Computed values

crystal	symmetry	method	remark	result
Al<sub>3</sub>PtSr<sub>2</sub>	P6<sub>3</sub>/mmc	r2SCAN meta-GGA	-	average Bader charge of Sr 1.24 e; average Bader charge of Pt -3.35 e; average Bader charge of Al 0.29 e
VMnI<sub>6</sub>	C2/m	HSE06 hybrid DFT	-	computed band gap 0.0 eV
CsSbBr<sub>6</sub>	C2/m	r²SCAN+rVV10	elastically unstable	C11 20.7 GPa; C12 6.4 GPa; C13 12.8 GPa; C22 26.7 GPa; C23 3.6 GPa; C33 21.7 GPa
TiBaS<sub>3</sub>	Cmc2<sub>1</sub>	r2SCAN meta-GGA	-	heat of formation -1.9 eV/atom
V<sub>2</sub>Ta<sub>2</sub>TiB<sub>6</sub>	Cmmm	r2SCAN meta-GGA	-	Ta quadrupolar coupling constant C<sub>Q</sub> (absolute value) 536 MHz; maximum tantalum nuclear quadrupole resonance (NQR) frequency 114 MHz; V<sub>zz</sub>(V) 1.55 ×10²¹ V/m²; (V<sub>xx</sub> − V<sub>yy</sub>)/V<sub>zz</sub> at the V site 0.55; V quadrupolar coupling constant C<sub>Q</sub> (absolute value) 1.95 MHz; maximum vanadium nuclear quadrupole resonance (NQR) frequency 0.405 MHz
Zr3Al2O	P4132	r2SCAN meta-GGA	-	real part of the dielectric function at 633 nm 2.6; imaginary part of the dielectric function at 633 nm 20
ScZr4Zn	C2/c	r2SCAN meta-GGA	-	Sc 3d PDOS per atom integrated over occupied states 1.9; DOS-weighted average of E − E<sub>F</sub> over occupied Sc 3d states -1.20 eV; Zr 4d PDOS per atom integrated over occupied states 3.2; DOS-weighted average of E − E<sub>F</sub> over occupied Zr 4d states -1.21 eV; Zn 3d PDOS per atom integrated over occupied states 9.9; DOS-weighted average of E − E<sub>F</sub> over occupied Zn 3d states -7.20 eV
La<sub>4</sub>As<sub>2</sub>S<sub>9</sub>	Pbcn	r²SCAN+rVV10	-	VB1–VB2 splitting 0.00 eV
SnTe<sub>2</sub>	I-42d	r²SCAN+rVV10 shifted to the HSE06 gap	-	computed optical absorption onset relative to E<sub>g</sub> 0.67 eV; lowest photon energy with direct absorption coefficient α<sub>dir</sub> ≥ 10 μm⁻¹ 1.85 eV; direct absorption coefficient at 589 nm 36 per μm; theoretical maximum power conversion efficiency of a 0.5 μm thick solar cell from direct absorption 15.4 %
LuO(OH)	P21/m	r2SCAN meta-GGA	-	H quadrupolar coupling constant C<sub>Q</sub> (absolute value) 0.310 MHz; maximum hydrogen nuclear quadrupole resonance (NQR) frequency 0.232 MHz
Ni<sub>3</sub>ScSr<sub>2</sub>As<sub>4</sub>	P-4m2	r2SCAN meta-GGA	-	heat of formation -0.9 eV/atom
AlNi<sub>4</sub>Sc<sub>5</sub>	P4/mmm	r2SCAN meta-GGA	-	interband imaginary permittivity ε″ at 3 eV 13; interband imaginary permittivity ε″ at 5 eV 9.7
VO	Pmmn	r²SCAN+U shifted to the HSE06 gap	-	refractive index at 589 nm for light polarized along a 2.31; n (E ∥ b, λ = 589 nm) 2.39; refractive index at 589 nm for light polarized along c 2.43
HoErO2Se	P21/m	r2SCAN meta-GGA	-	V<sub>zz</sub>(Se) 5.33 ×10²¹ V/m²; (V<sub>xx</sub> − V<sub>yy</sub>)/V<sub>zz</sub> at the Se site 1
BiBaK<sub>2</sub>H	P4/mmm	r²SCAN+rVV10	-	nearest-neighbour K–H distance 2.63 Å; nearest-neighbour Ba–H distance 2.86 Å; nearest-neighbour Ba–Bi distance 3.72 Å
Mg2SiSe4	I-42m	r²SCAN+rVV10	-	V<sub>zz</sub>(Se) 25.7 ×10²¹ V/m²; (V<sub>xx</sub> − V<sub>yy</sub>)/V<sub>zz</sub> at the Se site 0.33